Computed values

Within r2SCAN meta-GGA, intermetallic Sc4TiMnCu6 in P-3m1 is found to have a density of states within about 0.4 eV of the Fermi level of 0.873 states/eV per atom, a spin polarisation near the Fermi level of -7.28 % and a largest spin moment on one atom of 3.704 μB. Within r2SCAN meta-GGA, intermetallic V3Cr4 in R-3 (uniaxial strain ∥ [0001]: +1%, transverse dimensions constant) is found to have a density of states within about 0.4 eV of the Fermi level of 0.886 states/eV per atom, an energy relative to the unstrained cell of 1.084 meV/atom and a uniaxial stress, positive in tension of 2.858 GPa. Hf5SSe4Te5 in P3m1 was studied in N12, where its density of states within about 0.4 eV of the Fermi level equals 0.261 states/eV per atom. In4Al3As4Bi3 in R3m was studied in rMS-RPBEl, where its density of states within about 0.4 eV of the Fermi level equals 0.105 states/eV per atom. Within DFT (PBEsol), the strontium silver zinc antimonide Sr3Ag2Zn2Sb4 in P-3m1 (+4.5% shear deformation between [1-100] and [0001]) is found to have a density of states within about 0.4 eV of the Fermi level of 0.116 states/eV per atom, an energy relative to the unstrained cell of 2.538 meV/atom and a shear stress of 0.689 GPa. the palladium zinc antimonide Pd8Zn2Sb in C2/m was studied in BEEF-vdW, where its density of states within about 0.4 eV of the Fermi level equals 0.449 states/eV per atom. CoNi6AgAl8 in Cmmm was studied in r2SCAN meta-GGA, where its density of states within about 0.4 eV of the Fermi level equals 0.378 states/eV per atom, its spin polarisation near the Fermi level equals -3.54 % and its largest spin moment on one atom equals 1.015 μB. Co5Al7 in Amm2 (+4.5% shear strain between [100] and [010]) was studied in DFT (PBEsol), where its density of states within about 0.4 eV of the Fermi level equals 0.824 states/eV per atom, its spin polarisation near the Fermi level equals -10.35 %, its largest spin moment on one atom equals 0.292 μB, its energy relative to the unstrained cell equals 8.563 meV/atom and its shear stress equals 4.872 GPa. Within LAK, intermetallic Mg2Pd5Ag3Au2 in Cm (P = 2.5 GPa) is found to have a density of states within about 0.4 eV of the Fermi level of 0.314 states/eV per atom. InAl2NSb2 in P3m1 (on the lattice of InAl2NAs2) was studied in r2SCAN-L, where its density of states within about 0.4 eV of the Fermi level equals 0.328 states/eV per atom. the molybdenum zirconium vanadium selenide Mo2ZrVSe8 in Pmm2 was studied in HSE06+D3(BJ), where its density of states within about 0.4 eV of the Fermi level equals 0.219 states/eV per atom, its spin polarisation near the Fermi level equals -9.05 % and its largest spin moment on one atom equals 1.233 μB. Mg2Hg2Zn3CuS8 in Pm was studied in DFT (PBEsol), where its density of states within about 0.4 eV of the Fermi level equals 0.292 states/eV per atom. Within DFT (PBEsol), Fe2S3N in Cc is found to have a density of states within about 0.4 eV of the Fermi level of 0.365 states/eV per atom, a spin polarisation near the Fermi level of -5.11 %, a largest spin moment on one atom of 0.236 μB and an energy relative to the Pm order of -50.55 meV/atom. the manganese vanadium boride MnV5B8 in C2 was studied in TASK, where its density of states within about 0.4 eV of the Fermi level equals 0.319 states/eV per atom, its spin polarisation near the Fermi level equals 2.94 % and its largest spin moment on one atom equals 2.801 μB. Within DFT (PBEsol), the strontium titanium aluminum oxide Sr3TiAl2O9 in P-3m1 is found to have a density of states within about 0.4 eV of the Fermi level of 0.556 states/eV per atom. CaCrCoC2 in I-4m2 (spins parallel) was studied in HSE06 hybrid DFT, where its density of states within about 0.4 eV of the Fermi level equals 0.155 states/eV per atom and its spin polarisation near the Fermi level equals 20.90 %.